DFT results

amorphous InGaZnO4 of low density (4.75 g/cm³), O atom (neighbours Ga at 1.82 Å (which has 4 O), Ga at 1.88 Å (4 O), In at 2.22 Å (4 O); 4.44 Å from the defect) at interstitial H (charge 0; as a hydroxyl; nearest metals Ga at 2.4 Å, Zn at 2.6 Å, In at 2.7 Å, Ga at 3.2 Å and Zn at 3.2 Å) by HSE06 on r2SCAN geometries (remark: not checked against measurements; a learned potential made the glass; it may ionize in a larger cell) => isotropic hyperfine interaction constant of the ¹⁷O nucleus -77.7 MHz, ¹⁷O HFC tensor principal value of least magnitude -71.4 MHz, ¹⁷O hyperfine principal value (intermediate in magnitude) -71.5 MHz, largest-magnitude principal value of the ¹⁷O hyperfine tensor -90.2 MHz
amorphous indium gallium zinc oxide with an atomic ratio of In:Ga:Zn = 2:3:1, O atom (neighbours Ga at 1.89 Å (which has 3 O), Ga at 1.98 Å (5 O), Zn at 2.04 Å (4 O), Zn at 2.24 Å (5 O); 3.48 Å from the defect) at an O vacancy holding one H (charge 0; as H on metal; the missing O was bonded to 2 In, 1 Ga and 1 Zn; nearest metals In at 2.0 Å, Zn at 2.2 Å, Ga at 2.4 Å, In at 2.9 Å and Ga at 3.5 Å) by HSE06 on r2SCAN geometries (remark: not checked against measurements; a learned potential made the glass; it may ionize in a larger cell; this form is never the stable one in HSE06) => isotropic hyperfine interaction constant of the ¹⁷O nucleus -64.0 MHz, ¹⁷O HFC tensor principal value of least magnitude -43.0 MHz, ¹⁷O hyperfine principal value (intermediate in magnitude) -44.0 MHz, largest-magnitude principal value of the ¹⁷O hyperfine tensor -104 MHz
a-Ga-Zn-O (cation ratio Ga:Zn = 1:1), O atom (neighbours Ga at 1.90 Å (which has 4 O), Zn at 1.99 Å (4 O), Zn at 2.00 Å (4 O), Zn at 2.04 Å (3 O); 3.24 Å from the defect) at an O vacancy with one H 2.5 Å away (charge 0; as H on metal; the missing O was bonded to 1 Ga and 2 Zn; the metals nearest to the vacant site are Ga at 1.6 Å, Zn at 1.7 Å, Zn at 2.3 Å, Ga at 3.2 Å and Ga at 3.4 Å) by HSE06 on r2SCAN geometries (remark: not checked against measurements; a learned potential made the glass; this form is never the stable one in HSE06) => isotropic hyperfine interaction constant of the ¹⁷O nucleus -27.3 MHz, ¹⁷O HFC tensor principal value of least magnitude -19.8 MHz, ¹⁷O hyperfine principal value (intermediate in magnitude) -19.9 MHz, largest-magnitude principal value of the ¹⁷O hyperfine tensor -42.2 MHz